First-principles data

| formula | system | functional | mass-weighted atomic displacement between the relaxed +1 and 0 charge states [amu^½ Å] | ΔR_max between charge states +1 and 0 [Å] |
|---|---|---|---|---|
| monoclinic HfO₂ | complex of a vacant oxygen site and zirconium replacing hafnium, O site with Hf coordination number 3 and average bond distance 2.08 Å, supercell moment 1 μB for charge +1, 0 μB for charge 0, metastable atomic arrangement for charge 0 | HISS | 3.11 | 0.17 |